r2SCAN-D4//ωB97X-D3(BJ) gives the gas-phase ion-pair formation e⁻ + IrCp(PF3) → Ir(PF3)⁺ + Cp⁻ + e⁻ (remark: not checked against measurements; a ground state's spin is unsure) a thermochemical threshold energy at 0 K of 9.91 eV.
GGA-PBEsol gives germanium-doped Hf₀.₂₅Zr₀.₇₅O₂ in the polar Pca2_1 phase, Ge on 6.25% of cation sites (0 GPa, Zr₂₃Hf₇Ge₂O₆₄ quasirandom supercell, single configuration, single domain, 1-axis on the long axis, 3-axis on the polarization vector as defined from cubic fluorite) (remark: not checked against measurements) a piezoelectric constant e33 of -1.71 C/m², a piezoelectric constant e31 of -2.23 C/m², a piezoelectric constant e32 of -1.88 C/m², a piezoelectric constant e15 of -0.40 C/m² and a piezoelectric constant e24 of 0.97 C/m².
r2SCAN+rVV10 predicts that the band of the antisymmetric N-H stretch of NH2 bonded to Si (one mode per cell) at the reacting site before the step N-MoF5* + NH3 → N-MoF4(NH2)* + HF (earlier: MoF6 binds at N-H and loses F as HF; one surface proton had also moved) on NH₂/NH-terminated β-Si₃N₄(0001) (6.0 NH₂ nm⁻², 6.0 NH nm⁻²) (1.5 nm² surface cell) (remark: not checked against measurements) has an infrared intensity (per cell, field normal to the surface) of 0.2 km/mol.
r2SCAN+rVV10 predicts that Si(nPr)Cl3 adsorbed on bare monoclinic WO3(001) (molecularly adsorbed at 0.92 per nm²) (remark: at best metastable, as a reacted form is lower in r2SCAN+rVV10) has a deformation energy of the surface of 0.08 eV, a deformation energy of the adsorbate of 0.07 eV, an interaction energy of the deformed adsorbate and surface of -0.99 eV and a nonlocal dispersion term of the adsorption energy of -0.57 eV.